First-principles data

At the r2SCAN+rVV10 level, a surface Ru atom (bonded to 9 Ru, and to Sn of the adsorbate; level with the adsorbate-free surface's top heavy atom) beside reacted Sn(NMe2)4 (split into C6H18N3Sn (on Ru) and C2H6N (on Ru)) on clean Ru(0001) surface (coverage = 0.99/nm2) (remark: other products may be lower) shows a min. Ru-Ru bond distance of 2.58 angstrom, a maximum Ru–Ru bond length of 2.82 angstrom and a bond length between surface Ru and adsorbate Sn of 2.56 angstrom. According to HSE, a Cr-for-Si substitution (CrSi) in quartz (silicon dioxide) in P3_221 (charge +1, spin 1/2, about C2 symmetry, nucleus: Cr with 4 O at 1.67 to 1.68 Å, part of the defect and with the most spin) (remark: transition-metal guests' couplings missed their lab check; the orbital term is left out, and may be large) has an A_iso(⁵³Cr) of 23.3 MHz and an anisotropic hyperfine constant b of ⁵³Cr (A∥ = a + 2b) of -24.4 MHz. At the ωB97M-V//ωB97X-D3(BJ) level, gaseous ZnEt2(SMe2) (name: (dimethyl sulfide)diethylzinc) (remark: not checked against measurements; more diffuse functions might bind the anion more; the ion is at best metastable; a dipole-bound anion wouldn't show in this basis) shows an AEA to a weakly bound anionic complex of fragments of -0.55 eV. At the r2SCAN-D4/SMD//B3LYP-D4 level, OH⁻ attack on a Ti(OH)2F-OTi(OH)3 cluster representing TiO2 with Ti–O bond rupture in aqueous medium (hydrolysis reaction, 3 additional explicit waters, etchant concentration 1 mol/L) (remark: this method missed its lab check; the change with temperature is unreliable; the metal has fewer neighbors than in many solids, so may react far more easily than its film; the metal may hold too few waters; ωB97M-V's barriers on metals are below measured ones; forms with a further bridge, which can be much lower, were left out) shows a decadic logarithm of the Eyring–Polanyi rate per bond in s⁻¹ at 80 °C with etchant at 1 mol dm⁻³ of 6.4. According to HSE, B on Ga's site next to interstitial F in wurtzite GaN in P63mc (in its lowest form at each charge) (remark: not checked against measurements) has a defect relaxation volume in charge state -1 at EF = E_VBM of 2.2 Å³, a charge-state -1 relaxation volume, Fermi level pinned to the conduction band edge of -3.9 Å³, a sensitivity of the defect formation energy to biaxial tensile strain in the (001) plane, charge state -1, electron chemical potential at the VBM of 261 meV/% and a first derivative of the defect formation energy with respect to tensile strain, [100] uniaxial stress, q = -1, Fermi level pinned at the top of the valence band of 89 meV/%. At the ωB97M-V//r2SCAN+rVV10 level, the reaction [C4H10O3Si]H* + Hf(NMe2)4 → [C4H10O3Si]Hf(NMe2)3* + HNMe2 (Hf(NMe2)4 = tetrakis(dimethylamido)hafnium) at a full inhibitor layer of butyltrihydroxysilane (bound by Si(nBu)(OH)3 + NH2* → SiC4H11O3* + NH3; 3.4 per nm²), less one molecule per cell, on amorphous Si3N4 with 4.3×10¹⁴ cm⁻² NH2 and 4.3×10¹⁴ cm⁻² NH (1.16 nm² of surface per supercell) (remark: not checked against measurements; its edge-sharing tetrahedra may be unusually reactive; one patch of a glass that a learned potential made; the reference layer relaxed to a lower form; the separated products may be too high; the slab has a lower form) shows a ΔEr for non-interacting reactants going to non-interacting products of -1.35 eV. At the LAK ΔSCF on r2SCAN geometries level, an O atom (neighbours In at 2.05 Å (which has 5 O), Zn at 2.09 Å (5 O), In at 2.11 Å (5 O), In at 2.45 Å (6 O)) in a-InGaZnO4 obtained at a quenching rate of 270 K ps⁻¹ (defect-free, melt-quenched sample 6) (remark: not checked against measurements; a learned potential made the glass) shows an O 1s core-level binding energy shift relative to the O average in the defect-free film of -0.48 eV. According to transition-state theory on r2SCAN+rVV10, one Ar atom in amorphous phase of Si4O5N2 (at one supercell's bottleneck, ringed by 6 Si, 3 N and 3 O atoms and centred 2.01 Å from the nearest atom of the empty host, with a closest Ar–O contact of 2.62 Å) (remark: not checked against measurements; a learned potential made the glass; uncertain by an order of magnitude or more; a real film may be far more permeable) has a log₁₀[P/(mol m⁻¹ s⁻¹ Pa⁻¹)] (that cell, dilute gas, 25 °C) of -43.4, a log₁₀[P/(mol m⁻¹ s⁻¹ Pa⁻¹)] (that cell, dilute gas, 200 °C) of -32.5, a log₁₀[P/(mol m⁻¹ s⁻¹ Pa⁻¹)] (that cell, dilute gas, 400 °C) of -27.0 and a log₁₀[P/(mol m⁻¹ s⁻¹ Pa⁻¹)] (that cell, dilute gas, 900 °C) of -21.4. At the HSE06 on r2SCAN+rVV10 geometries level, a free-standing (010) slab of monoclinic (P21/c) ZrO2 with 6 cation layers (1 × (O → 2 Cl) per face per cell, cell area 27 Å²) (remark: not checked against measurements) shows a surface energy per unit area (mean of both faces, relative to the crystal and free HCl and H2O at 0 K) of 0.99 J/m^2, a ΔE vs. bulk m-phase (P21/c) and free HCl and H2O at 0 K of 275.3 meV per cation, an oxygen-to-chlorine substitution energy of the bare film per O replaced by 2 Cl (reactant HCl, byproduct H2O, negative if favorable) of -0.516 eV, an unsigned vacuum potential jump ΔV_vac between opposite faces of 0.00 eV and an ionization energy shift with respect to the bare film (referenced to the bulk band edge, average of both faces) of 0.48 eV. At the HSE06 on r2SCAN geometries level, an O atom (bonded to 2 In and 1 Ga; 3.42 Å from the defect) at interstitial H (charge -1; as H on metal; nearest metals Zn at 1.5 Å, Ga at 2.1 Å, In at 2.6 Å, In at 3.2 Å and Ga at 3.5 Å) in amorphous In-Ga-Zn oxide (In:Ga:Zn = 2:1:1) (remark: such values missed their lab check; a learned potential made the glass; usually not the lowest form at this charge) shows a C_Q(¹⁷O) of 5.03 MHz. According to LAK + a wind-force scattering model, the vacancy-mediated jump of one Sn solute atom into an adjacent vacant Rh site in Rh (metallic rhodium) in Fm-3m (d = 2.69 Å, Δ(x, y, z) = (0, 0.5, 0.5) in fractional coordinates) (remark: the same calculation in r2SCAN missed its lab check; its sign is often wrong in transition metals) has a wind effective valence times resistivity, K, with the current parallel to the atomic jump (negative sign for a wind force along the electron flow) of 63 μΩ-cm. At the PBEsol ΔSCF on r2SCAN+rVV10 geometries level, a surface Ti atom (bonded to 6 N; 3.5 Å below the surface's top heavy atom; one of 12 alike) of (111) surface of TiN with a full NH overlayer where the next nitrogen layer would lie (remark: its lab check passed, but had no case like this; an idealized termination; its calibration, in a metal, may not carry over) shows a Ti 2p3/2 core-level binding energy relative to EF (calibrated against one experimental peak) of 454.74 eV.